* baddeleyite-type hafnium dioxide, carbon-carbon pair (C_O–C_O), q = +1, 3-coordinate O site, point group C1: HSE06 at r2SCAN's lattice C-C bond distance at the defect site 1.296 Å
* 4H-SiC (P63mc), Ga on Si's site next to interstitial C, 4H polytype, charge -1, Cs symmetry: HSE06 at r2SCAN's lattice C-C bond distance at the defect site 1.343 Å
* monoclinic ZrO2 (P21/c), C on O's site next to C on O's site, charge 0, at a 4-fold site of O and a 3-fold site of O, C1 symmetry: PBEsol at r2SCAN's lattice C-C bond distance at the defect site 1.376 Å
* β-silicon nitride, carbon-carbon pair (C_N–C_Si), C1 geometry, q = -3: HSE06 at r2SCAN's lattice (remark: further local modes may be missing) C-C bond distance at the defect site 1.369 Å
* Si2N2O (Cmc21), C on N's site next to C on N's site, charge +2, C1 symmetry: PBEsol at r2SCAN's lattice (remark: the structure may be metastable in r2SCAN) C-C bond distance at the defect site 1.418 Å
* clean Ru(0001) surface, C atom (bonded to 2 C and S, and to Ru of the surface) of intact adsorbed PhSH, adsorbed at a surface density of 0.99 × 10¹⁴ per cm²: r2SCAN+rVV10 (remark: at best metastable, as a reacted form is lower) internuclear distance of the carbon-carbon bond 1.44 Å, bond distance R(C–S) 1.79 Å, C–Ru bond length to the surface 2.12 Å, perpendicular height above the outermost heavy atom of the adsorbate-free substrate 2.1 Å
* clean (010)-oriented NiSi surface (Pnma convention, b shorter than a and c), C atom (bonded to 2 C and O, and to Si of the surface) of intact adsorbed acetylacetone (enol), adsorbed at a surface density of 0.89 × 10¹⁴ per cm²: r2SCAN+rVV10 (remark: the thin slab distorts; the surface is metastable, as it has a lower form) internuclear distance of the carbon-carbon bond 1.51 Å, bond distance R(C–O) 1.52 Å, C–Si bond length to the surface 1.97 Å, perpendicular height above the outermost heavy atom of the adsorbate-free substrate 1.7 Å
* corundum (aluminium oxide), carbon-carbon pair (C_O–C_O), C1 geometry, q = +2: PBEsol at r2SCAN's lattice C-C bond distance at the defect site 1.264 Å
* dehydrated amorphous SiO2 surface exposing strained silicon atoms and bearing 1.4 free OH groups per square nanometer, C atom (bonded to 2 C and N) of intact adsorbed aniline, adsorbed at a surface density of 0.69 × 10¹⁴ per cm²: r2SCAN+rVV10 (remark: one small patch, and a learned potential made the glass; the surface is metastable, as it has a lower form) internuclear distance of the carbon-carbon bond 1.39 Å, bond distance R(C–N) 1.47 Å, perpendicular height above the outermost heavy atom of the adsorbate-free substrate 0.3 Å